Calculated properties

With WC, we obtain for NaCuTiF₆ (P312, no. 149) (remark: doubtful: it includes the strain energy of another functional's geometry) an energy of mixing from Na2TiF6 and Cu2TiF6 in the P-31m structure of 7.665 meV/atom.